DFT results

the reaction MoOCl3* → MoOCl2* + Cl* on Mo(110) precovered with 10.7 Si per nm², 1.12 nm² cell / RPBE//rev-vdW-DF2 (remark: the top lies below the separated reactants or products) / apparent activation energy relative to the gas-phase reactant -0.75 eV / change in transition-state energy from the clean surface, with both energies relative to the gas 2.25 eV
reaction Ir(C2H4)2(Cp)* → Ir(C2H4)(Cp)* + C2H4* on Ir(211) precovered with 7.7 NH per nm², surface cell area 1.82 nm² / optB88-vdW//rev-vdW-DF2 (remark: the same calculation in rev-vdW-DF2 missed its lab check on clean surfaces' barriers; the barrier may be too high, as the path starts above the reactants' lowest state; DFT didn't follow the whole path) / apparent activation energy relative to the gas-phase reactant -0.61 eV
formation of RhH(PF3)3* and PF3* from RhH(PF3)4* on rhodium (111) precovered with CO at an areal density of 5.7 × 10¹⁴ cm⁻², surface cell area 1.57 nm² / r2SCAN+rVV10//rev-vdW-DF2 (remark: the same calculation in rev-vdW-DF2 missed its lab check on clean surfaces' barriers; any barrier to entering the layer is left out; the slab's lower magnetic state isn't used) / apparent activation energy relative to the gas-phase reactant -2.17 eV